Computed values

We ran LDA on Pt7Au (Fm-3m, no. 225) (remark: doubtful) and found that its average DOS within approximately ±0.2 eV of the Fermi level is 1.552 states/eV per atom.

When ScNbO4 (Cmc21) (+2.4% biaxial strain in the (001) plane, other dimensions held) is calculated with PET-MAD-S 1.6 (machine-learned potential), the minimum optical phonon frequency ω_min at the Γ point (imaginary modes negative) is -33.05 cm-1.

We ran PBEsol on InAl2As2Bi (Pm, no. 6) and found that its V/N is 27 Å^3/atom.

When Sr2Ca2Ru4SiGe3 (I4mm, no. 107) (+2.4% biaxial strain in the (001) plane, other dimensions held) is calculated with MACE-MPA-0 (machine-learned potential) (remark: without LO-TO splitting), the highest Γ-point phonon frequency is 319 cm-1.

We ran r2SCAN on YTiP2 (R-3m) and found that its D_calc is 4.393 g/cm3, its ⟨dNN⟩ is 2.608 Å, its unit-cell parameter a is 3.750 Å, its c is 18.51 Å and its average of the 6 shortest interatomic distances from the Ti site is 2.553 Å.

When LiTiPtTl (F-43m, no. 216) is calculated with MACE-MPA-0 (machine-learned potential) (remark: without LO-TO splitting), the highest Γ-point phonon frequency is 376 cm-1.

When CdHgSe2 (R3m, no. 160) is calculated with B1WC, the theoretical Eg is 0.3 eV.

We ran LDA on Ag2BiGaSe4 (I-4, no. 82) and found that its formation energy is -0.2 eV/atom.

We ran r2SCAN on MgHgSn2P4 (I-4, no. 82) and found that its minimum optical phonon frequency ω_min at the Γ point (imaginary modes negative) is 52.71 cm-1.

We ran optB88-vdW on LaNiO3 (Imma, no. 74) (+2.25% shear strain between [010] and [001]) and found that its theoretical Eg is 0.0 eV. Experiment gives unstrained LaNiO3 (phase not stated) a band gap of 0 eV (metallic, no gap).

When NaLi3Sr2Te4 (Cm) is calculated with PET-MAD-S 1.6 (machine-learned potential) (remark: without LO-TO splitting), the highest Γ-point phonon frequency is 318 cm-1.

We ran sX-LDA on SrRhZn (P4/nmm, no. 129) and found that its theoretical Eg is 0.0 eV.

When HgZnS2 (Pmn21, no. 31) is calculated with Stillinger-Weber (force field), the bulk modulus is 74 GPa.

When Nb5Ag (Cmmm, no. 65) (+1.5% uniaxial strain along [100]) is calculated with MACE-MPA-0 (machine-learned potential), the V/N is 18 Å^3/atom.

We ran LAK on HfZrSbP (R3m, no. 160) and found that its V/N is 21 Å^3/atom.

When Mg5S4Te (R3m, no. 160) is calculated with HISS+SOC, the theoretical Eg is 2.2 eV.

When Si2ZrTiO8 (Cmm2, no. 35) is calculated with HSE06, the D_calc is 4.678 g/cm3, the ⟨dNN⟩ is 1.813 Å, the unit-cell parameter a is 6.176 Å, the length of lattice vector b is 6.344 Å, the c is 5.858 Å and the average of the 6 shortest interatomic distances from the Si site is 1.811 Å.

We ran SevenNet-l3i5+D3(BJ) (machine-learned potential) on GaSeF (C2/m) and found that its minimum optical phonon frequency ω_min at the Γ point (imaginary modes negative) is -77.45 cm-1.

When HgSnZn2Te4 (C2/m, no. 12) is calculated with HSE06, the V/N is 27 Å^3/atom.

We ran TASK on Rb2MgThSe4 (P2/m, no. 10) and found that its theoretical Eg is 3.2 eV.

When In2GaAlSb3P (P1, no. 1) is calculated with PBEsol+D3(BJ) (remark: doubtful: the gap is so narrow that the bands may be inverted), the CBM effective mass is 0.02 m0.

We ran RPA@r2SCAN on MgSc2SnN4 (I-42m, no. 121) and found that its formation energy is -1.1 eV/atom.

When Ga3PAs2 (Imm2) is calculated with PET-OMAD-S (machine-learned potential), the θD from elastic constants is 332.8 K.

When CaCdAl8O14 (C2, no. 5) is calculated with r2SCAN, the theoretical direct band gap is 4.082 eV.